interstitially incorporated Pd in amorphous W₂C (largest-void insertion with ionic relaxation, mean of the per-site values) was studied in PBEsol on r2SCAN geometries (remark: the same calculation in r2SCAN missed its lab check; a learned potential made the glass; the glass settled further at some sites; an estimate, as the glass settled further at some sites; single hops understate the barrier to diffusion), where its solution energy at the easiest hop's saddle (against bulk Pd) equals 2.68 eV.

Within r2SCAN, an extra Na atom in amorphous TiB2 (relaxed from the largest voids, mean over sites) (remark: this method missed its lab check; a learned potential made the glass; an estimate, as the glass settled further at some sites; the glass settled further at some sites; single hops understate the barrier to diffusion) is found to have a solution energy at the easiest hop's saddle (against bulk Na) of 5.10 eV.